Simulation summary

[ωB97M-V//PBE0-D3(BJ)] gaseous FeF (remark: a ground state's spin is unsure): ground-state multiplicity = 6
[ωB97M-V//ωB97X-D3(BJ)] gaseous WMe5⁻, anion of: pentamethyltungsten: ground-state spin multiplicity (2S + 1) = 3
[ωB97M-V//ωB97X-D3(BJ)] gaseous HfCp(NMe2)2⁺, cation of: (cyclopentadienyl)bis(dimethylamido)hafnium: ground-state spin multiplicity (2S + 1) = 1
[ωB97M-V//ωB97X-D3(BJ)] gaseous VH, name: vanadium monohydride: ground-state spin multiplicity (2S + 1) = 5
[ωB97M-V//ωB97X-D3(BJ)] gaseous Hf(SH), name: (sulfanyl)hafnium (remark: the neutral has a lower form): ground-state spin multiplicity (2S + 1) = 2
[ωB97M-V//ωB97X-D3(BJ)] gaseous GaMe(OSiH3)⁻, anion of: methyl(siloxo)gallium: ground-state spin multiplicity (2S + 1) = 1
[ωB97M-V//ωB97X-D3(BJ)] gaseous OsBr3⁻, anion of: osmium tribromide: ground-state spin multiplicity (2S + 1) = 5
[ωB97M-V//ωB97X-D3(BJ)] gaseous Nb(NH2)4⁻, anion of: tetraamidoniobium (remark: a ground state's spin is unsure; the ion is at best metastable): ground-state spin multiplicity (2S + 1) = 3
[ωB97M-V//ωB97X-D3(BJ)] gaseous MoOI2⁺, cation of: diiodooxomolybdenum: ground-state spin multiplicity (2S + 1) = 2
[ωB97M-V//ωB97X-D3(BJ)] gaseous Bi(SH)⁻, anion of: (sulfanyl)bismuth: ground-state spin multiplicity (2S + 1) = 2
[ωB97M-V//PBE0-D3(BJ)] gaseous [Mo(OEt)4]2 (remark: a ground state's spin is unsure): ground-state multiplicity = 5
[ωB97M-V//ωB97X-D3(BJ)] gaseous OtBu⁺, rearranged, cation of: tert-butoxyl radical: ground-state spin multiplicity (2S + 1) = 1
[ωB97M-V//PBE0-D3(BJ)] gaseous AsMe: ground-state multiplicity = 3
[ωB97M-V//ωB97X-D3(BJ)] gaseous Bi(NH2)2⁺, cation of: diamidobismuth: ground-state spin multiplicity (2S + 1) = 1
[ωB97M-V//ωB97X-D3(BJ)] gaseous MoHI3: spin multiplicity of the ground state = 3
[ωB97M-V//ωB97X-D3(BJ)] gaseous MnS⁻, anion of: manganese monosulfide (remark: a ground state's spin is unsure): ground-state spin multiplicity (2S + 1) = 7
[ωB97M-V//ωB97X-D3(BJ)] gaseous IrH2Cl2, name: dichlorodihydridoiridium: ground-state spin multiplicity (2S + 1) = 2
[ωB97M-V//ωB97X-D3(BJ)] gaseous Mo(N(CH3)2)Cl4: spin multiplicity of the ground state = 2
[ωB97M-V//ωB97X-D3(BJ)] gaseous MoEtCl3⁺, rearranged, cation of: trichloro(ethyl)molybdenum: ground-state spin multiplicity (2S + 1) = 2
[ωB97M-V//ωB97X-D3(BJ)] gaseous Ir(NH2)3⁺, cation of: triamidoiridium: ground-state spin multiplicity (2S + 1) = 2
[ωB97M-V//ωB97X-D3(BJ)] gaseous Ru(CO)3(py)⁺, cation of: tricarbonyl(pyridine)ruthenium: ground-state spin multiplicity (2S + 1) = 2
[ωB97M-V//ωB97X-D3(BJ)] gaseous PdOCl⁺, cation of: chlorooxopalladium (remark: spin-contaminated): ground-state spin multiplicity (2S + 1) = 3
[ωB97M-V//ωB97X-D3(BJ)] gaseous OsF2⁺, cation of: osmium difluoride: ground-state spin multiplicity (2S + 1) = 6
[ωB97M-V//PBE0-D3(BJ)] gaseous V(tBu)4: ground-state multiplicity = 2